With r2SCAN, we obtain for tetragonal Ir5PZr (P4/mmm) an ε1 at 633 nm of 3.9 and an imaginary dielectric function ε2(633 nm) of 18.